First-principles data

Task: estimate the HSEsol result for SrAlF6 (Fm-3m).
Answer: bulk modulus 54 GPa

Task: estimate the r²SCAN result for HgTl2PbBr4 (C2/m) ((010) biaxial strain, ε = -1.5%).
Answer: maximum first-shell Tl–neighbour separation r_max 3.499 Å and out-of-plane strain ε_⊥ for the (010) orientation 1.605 %

Task: estimate the MACE-MPA-0 (machine-learned potential) result for Co3Al2 (R-3m).
Answer: atomic volume 12.7 Å^3/atom

Q: What does r²SCAN give for K6OPo2 (P-3m1) (remark: without LO-TO splitting)?
A: The top zone-centre optical mode is 285 cm-1.

Q: What does GGA-PBEsol give for Sc2SnSe4 (Fd-3m) (remark: doubtful)?
A: The low-frequency dielectric constant is 23.0.

Q: What does r2SCAN+rVV10 give for BaAlSiN3 (P21)?
A: The ΔH_f is -1.47 eV atom⁻¹.

Q: What does vdW-DF3-opt1 give for CsBeAs (P6_3/mmc)?
A: The speed of sound (longitudinal, polycrystalline) is 4.143 km/s, the polycrystalline transverse sound velocity is 2.530 km/s and the Debye temperature (elastic) is 282.0 K.

Task: estimate the r2SCAN+rVV10 result for MoFe2ScN (P4/mmm) (remark: not the ground state; doubtful: it includes the strain energy of another functional's geometry).
Answer: ΔH_f -0.19 eV atom⁻¹